DFT-PBEsol run on TiCoNiZn (F-43m), (110)-oriented surface, 8.1-Å-thick slab finished: surface energy γ = 2.11 J m-2